Simulation summary

1. orthorhombic NaCdSn (space group Imm2, no. 44): Eliashberg theory (on r²SCAN's linear response, with PBEsol's spin-orbit correction) Sommerfeld constant from r2SCAN with any spin-orbit coupling correction included 3.04 mJ/(mol K²), anisotropic Eliashberg T$_{c}$ (r2SCAN, with any spin-orbit correction) 2.3 K, electron-phonon coupling strength 0.88, T$_{c}$ from the isotropic Eliashberg equations using r2SCAN with any SOC correction applied 2.2 K, superconducting gap variation across the Fermi surface (r2SCAN, SOC-corrected where applicable) 47 %, r2SCAN London penetration depth λ$_{L}$ in the clean limit, including any SOC correction 91 nm
2. rhombohedral CeTh$_{3}$O$_{8}$ (space group R-3m, no. 166), (10-17)-oriented surface: r2SCAN surface formation energy 1.09 J m-2
3. rhombohedral In$_{4}$SnS$_{8}$ (space group R3m, no. 160), temperature: 600, carriers: holes, doping: 19: strained cells' stresses (r²SCAN+rVV10) AMSET input longitudinal modulus 90 GPa
4. trigonal ScHf$_{2}$N$_{3}$ (space group P-3m1, no. 164), (10-12)-oriented surface: r2SCAN surface formation energy 1.64 J m-2
5. cubic Zr$_{4}$Co$_{7}$Ge$_{6}$ (space group Im-3m, no. 229): r2SCAN bulk modulus 164 GPa
6. Sc(NH3)Br3 (space group P-1): r2SCAN magnetization M 0.00 μB per atom
7. tetragonal Cd$_{2}$SnGeP$_{4}$ (space group I-4, no. 82): r²SCANh (remark: without LO-TO splitting) highest-frequency Γ mode without LO–TO splitting 375 cm⁻¹
8. orthorhombic ScZr$_{2}$Sb (space group Cmcm, no. 63): Ziman's formula (on r²SCAN's electron-phonon coupling, with PBEsol's spin-orbit correction) temperature coefficient of the phonon-limited resistivity at room temperature 0.358 % per K
9. orthorhombic PdPtB (space group Fdd2, no. 43), (010)-oriented surface: r2SCAN surface formation energy 1.37 J m-2
10. cubic BaSrZnWO$_{6}$ (space group F-43m, no. 216): HSE06, of the electrons alone, at long wavelengths n$_{max}$ − n$_{min}$ 0.000, index of refraction (n) 2.051
11. Sc2PdGe (space group Fm-3m): r2SCAN cell volume per atom 18.4 Å^3/atom
12. orthorhombic Pr$_{3}$Pd$_{4}$Ge$_{4}$ (space group Immm, no. 71): r2SCAN shear modulus μ 35 GPa, Young's modulus E 94 GPa